First-principles data

Calculations on ordered Al0.25Ga0.75P in #215 with GGA-PBE (remark: doubtful: it includes the strain energy of another functional's geometry) yield an energy relative to the composition-weighted average of AlP and GaP in their F-43m forms of 1.719 meV atom⁻¹. With PBE0, we obtain for ordered Al0.75Ga0.25P in #215 (remark: doubtful: it includes the strain energy of another functional's geometry) an energy relative to the composition-weighted average of AlP and GaP in their F-43m forms of 1.842 meV atom⁻¹.